DFT results

HfPdZn4 [P6/mmm] was studied in r2SCAN, where its average volume per atom equals 15.2 Å³ per atom.
Within r2SCAN, La4Ni2Ru [I-42d] is found to have an average volume per atom of 25.2 Å³ per atom.
Within r2SCAN, Yb2FeC4 [Ibam] is found to have an average volume per atom of 12.9 Å³ per atom.
Within r2SCAN, BaAu6Ge [R-3m] is found to have an average volume per atom of 22.8 Å³ per atom.